Simulation summary

Q: What does DFT-LDA give for Bi_Te (site 2 of 5) in Ga3AlSeTe5 in No. 8 (1-in-15 replacement)?
A: The calculated largest spacing between adjacent energy levels near the Fermi level is 0.589 eV and the calculated energy gap between occupied and unoccupied states is 0.000 eV.

Task: estimate the SevenNet-0 (machine-learned potential) result for B_Al (site 3 of 3) in indium gallium aluminum nitride (InGa4Al3N8) in No. 8 (1-in-9 replacement).
Answer: substitution energy E_sub 2.48 eV

Task: estimate the PET-OMAD-S (machine-learned potential) result for a (100)-oriented surface of zirconium niobium carbide (ZrNb2C2) in No. 71 (film 8.1 angstroms in thickness).
Answer: γ_surf 3.24 J m⁻²

Q: What does HSE06 hybrid DFT give for a (100) film of AgIn (about 13 Å thick (on the ordered crystal's own axes), with Al for the outermost In) (remark: doubtful)?
A: The density of states within about 0.2 eV of the Fermi energy is 0.245 states/eV per atom.

Task: estimate the N12 result for a (11-20) film of Y2CF2 (about 7 Å thick (on the ordered crystal's own axes)).
Answer: ionization energy 2.72 eV

Task: estimate the HSE06 hybrid DFT result for Mg2Cd4S5Te in No. 8.
Answer: mean nearest-neighbour (NN) distance of sulfur for a coordination number of 4 2.540 Å

Task: estimate the GAM result for zirconium rhodium arsenide (ZrRhAs) in No. 216.
Answer: v_L (polycrystal) 5.048 km/s, transverse sound velocity v_t of the polycrystalline aggregate 2.591 km/s and elastic Debye temperature θ_D 323.7 K

Q: What does SevenNet-0 (machine-learned potential) give for In2BiSe4 in Imma?
A: The formation enthalpy is -0.45 eV atom⁻¹.

Task: estimate the SOGGA11 result for C_N in barium cobalt nitride (BaCo2N2) in No. 140 (1-in-12 replacement).
Answer: density of states within about 0.4 eV of the Fermi energy 0.358 states/eV per atom

Q: What does DFT (PBEsol) give for yttrium platinum nickel germanide (Y2Pt3NiGe4) in No. 21 (remark: doubtful: the k-mesh, or the interpolation on it, may be too coarse)?
A: The lattice constant a is 5.716 Å, the unit cell dimension b is 5.745 Å and the lattice constant c is 10.68 Å.

Q: What does r2SCAN meta-GGA give for Mo_Cu in chalcopyrite CuAlTe2 (1-in-8 replacement) (remark: doubtful: a missing or small moment may come from starting with too little spin, or none)?
A: The M_tot per cell is 1.002 Bohr magnetons and the largest atomic spin magnetic moment is 0.664 Bohr magnetons.

Task: estimate the rVV10 result for a two-dimensional structure of CuSO4 in No. 11 (2 ML) (remark: not the ground state).
Answer: cleavage energy 0.31 J m⁻²